DFT results

Formula & Space group & Case & Functional & Remark & Result \\
\hline
Al$_{4}$GaBP$_{6}$ & Cm & - & PBEsol & - & bulk modulus B 93 GPa \\
Bi2AsSe & C2/m & - & PBEsol & - & lattice constant a 7.154 Å; lattice parameter b 4.016 Å; unit-cell parameter c 7.780 Å; theoretical density 8.868 g/cm^3; avg. NN distance r$_{NN}$ 2.974 Å; Bi–neighbour distance averaged over the 6 closest atoms 3.002 Å \\
CaAuInGa & C2/m & at 1.5 GPa & PBEsol & without LO-TO splitting & ω$_{max}$(Γ) 210 cm⁻¹ \\
MgCu$_{4}$Zn$_{2}$Ga intermetallic & P4/mmm & - & MACE-MPA-0 (machine-learned potential) & - & bulk modulus B 95 GPa \\
Li$_{2}$ZnPbO$_{4}$ (lithium zinc lead oxide) & I$\bar{4}$2m & - & WC & doubtful: it includes the strain energy of another functional's geometry & E$_{form}$ -1.44 eV atom⁻¹ \\
Hf$_{2}$RhAu$_{3}$ intermetallic & P4mm & - & r2SCAN & - & lowest q = 0 optical phonon frequency ν$_{opt}$ (minus sign if imaginary) 68.65 cm⁻¹ \\
In$_{2}$B$_{2}$P$_{3}$As & R3m & - & PBEsol & - & lowest q = 0 optical phonon frequency ν$_{opt}$ (minus sign if imaginary) 23.95 cm⁻¹ \\
ordered In$_{0.5}$Ga$_{0.5}$SbSe & Pm & - & r2SCAN+D3(BJ) & - & maximum zone-centre vibrational frequency of the computational cell 248.7 cm⁻¹; alloy formation enthalpy from the Pm parent compounds InSbSe and GaSbSe 8.665 meV/atom \\
Pt$_{5}$Ge (platinum germanide) & C2/m & - & PET-OMat-S (machine-learned potential) & - & volume per atom 15.7 Å^3/atom \\
VLi$_{3}$S$_{3}$Se & R3m & - & PBEsol & - & maximum zone-centre vibrational frequency of the computational cell 520.5 cm⁻¹ \\
ScPb intermetallic & Cmcm & - & N12 & - & calculated band gap 0.00 eV \\
RbPCl6 & C2/m & - & HSE06 & - & calculated minimum direct band gap 3.378 eV; m$_{h}$* (harmonic average over directions) 1.880 m₀ \\
BeZn4Se2Te3 & Cm & - & PBEsol & - & E$_{form}$ -0.49 eV atom⁻¹ \\
HfVS4 & P2/m & - & BEEF-vdW & doubtful: it relaxed to a cell whose proportions differ from the given one's by over 8% & E$_{form}$ -1.20 eV atom⁻¹ \\
Sc$_{3}$N$_{2}$ (scandium nitride) & P$\bar{3}$m1 & (0001) in-plane biaxial strain of +0.5% & HSE06 & - & calculated band gap 0.00 eV \\
YMnSi (yttrium manganese silicide) & P4/nmm & in the LaMnSi lattice & vdW-DF-cx & - & density of electronic states g(E) within roughly 0.2 eV on either side of the Fermi level 0.700 states/eV per atom; spin polarisation of the electronic states near the Fermi level -60.08 %; highest spin magnetic moment among all atomic sites 2.188 μ_B \\